crystal, space group, system, functional, remark, result
triclinic Ti2Sn3SSe9, "P1, #1", -, r2SCAN+D3(BJ), -, density of states within about 0.4 eV of the Fermi level 0.314 states/eV per atom
tetragonal WMo2O6(100), "P42/mnm, #136", 4.9 Å thin film, HSE06, -, calculated band gap 0.00 eV
Zr2SOH2Br2, Pm, -, LDA, doubtful: it includes the strain energy of another functional's geometry, energy of mixing from ZrSHBr and ZrOHBr in the R3m structure 12.31 meV/atom
LiTl, Pm-3m, "(110) surface, 12.1 Å film", HISS, -, work function 3.66 eV
Ti2MoAlC2, P63mc, -, r2SCAN, -, lattice constant a 3.040 Å; lattice constant c 18.52 Å
trigonal Zr5Si3N, "P-31m, #162", -, HISS, -, density of states within about 0.4 eV of the Fermi level 0.312 states/eV per atom
tetragonal Zr4NiCu(101), "P4/mcc, #124", 8.0 Å thin film, HISS+SOC, -, work function 3.46 eV
monoclinic Ba2Ca3Ag2(001), "C2/m, #12", 8.8 Å thin film, optB86b-vdW, -, work function 2.90 eV
monoclinic In2Ga2BAs5, "Cm, #8", "neutral In-on-As antisite (InAs) (site 1 of 5), simulation box of 50 atoms", PBEsol, doubtful, net spin moment of the cell 0.132 μB; largest spin moment on one atom 0.008 μB
Ga4AlP3Sb2, Cm, -, PET-OMat-S (machine-learned potential), -, elastic Debye temperature 339.0 K
orthorhombic MnFeB2(010), "Amm2, #38", 4.3 Å thin film, r2SCAN+rVV10, -, density of states within about 0.2 eV of the Fermi level 0.336 states/eV per atom; spin polarisation near the Fermi level 27.96 %; largest spin moment on one atom 3.328 μB
Ti5Sb3, I4/mcm, -, PBEsol, -, formation energy -0.52 eV/atom
MgCd3Zn4O8, Pm, "Hg substituting for Cd (site 3 of 3), 1 in 6", RS-DDH+SOC, -, calculated widest gap near the Fermi level 2.099 eV; calculated gap between filled and empty levels 2.099 eV
tetragonal VW3Cr4, "P4/mmm, #123", "Fe replacing vanadium (Fe_V), 1/4 substitution", SOGGA11, -, density of states within about 0.4 eV of the Fermi level 0.694 states/eV per atom; spin polarisation near the Fermi level 9.02 %; net spin moment of the cell 1.321 μB; largest spin moment on one atom 1.294 μB
Y5PdTe4, -, "(110) film, thickness t ≈ 13 Å (ordered-cell indices), S substitution at the outermost Te sites", r2SCAN, -, density of states within about 0.2 eV of the Fermi level 0.756 states/eV per atom
Y3PS2, P-3m1, -, PET-OMat-S (machine-learned potential), -, elastic constant C44 70.57 GPa; Poisson's ratio (Hill average) 0.270; longitudinal speed of sound in a polycrystal 5.724 km/s; transverse speed of sound in a polycrystal 3.213 km/s; elastic Debye temperature 381.8 K
monoclinic ZrSnSe4, "P2/c, #13", -, HSE06+D3, -, lattice constant a 6.394 Å; lattice constant b 7.671 Å; lattice constant c 6.567 Å; density 5.422 g/cm³; mean distance to the nearest neighbour 2.648 Å; β of the conventional cell 90.86 °
Ca2AgInSe4, I-42m, -, PBEsol, -, bulk modulus 42 GPa
MnAl3, -, "(100) film, ~9 Å thick, outermost Al replaced by In", LDA, doubtful, work function 4.25 eV
NbAsSe5, -, sheet, r2SCAN+rVV10, "doubtful: the k-mesh, or the interpolation on it, may be too coarse", work function 4.85 eV
Nb2NiAl3, P63/mmc, -, PBEsol, without LO-TO splitting, highest zone-center phonon frequency 534 cm-1
cubic Fr3IrF6(110), "Fm-3m, #225", 6.8 Å thin film, PBEsol, "doubtful: the cells may differ in a second way, such as a distortion that only some of them made, so their differences needn't come from the stated change", surface energy 0.16 J/m2
Ga4Al3N7, Cm, "Zn substituting for Ga (site 4 of 4), 1 in 8", r2SCAN, -, calculated widest gap near the Fermi level 2.946 eV; calculated gap between filled and empty levels 0.000 eV
TiTaSb, I4/mmm, "(001) surface, 21.4 Å film", vdW-DF-cx, -, calculated band gap 0.00 eV
orthorhombic CrCoP(001), "Pnma, #62", 13.1 Å thin film, PBEsol, -, surface energy 2.56 J/m2
tetragonal Ru2AlSi(110), "P4/mmm, #123", 8.3 Å thin film, MS-B86bl, -, work function 4.65 eV
tetragonal Hf4PdCu, "P4/mmm, #123", -, rev-vdW-DF2, -, density of states within about 0.2 eV of the Fermi level 0.614 states/eV per atom
orthorhombic Cs2LiPO4, "Cmc21, #36", "Mg replacing Li (MgLi), 1/4 substitution", r2SCAN, -, calculated widest gap near the Fermi level 3.811 eV; calculated gap between filled and empty levels 0.843 eV
tetragonal CeRuAsO(100), "P4/nmm, #129", 6.1 Å thin film, MACE-MPA-0 (machine-learned potential), -, surface energy 1.37 J/m2
InSbSe2, R-3m, "(10-10) surface, 12.0 Å film", HSE06, -, calculated smallest direct gap 0.492 eV
monoclinic La2NiPtO6, "C2/m, #12", "neutral interstitial H atom (H_i), simulation box of 30 atoms", r2SCAN+rVV10, not the ground state; doubtful, calculated widest gap near the Fermi level 0.851 eV
trigonal MgZn2P2, "P-3m1, #164", -, WC, -, hole mass (harmonic mean over directions) 0.266 m_e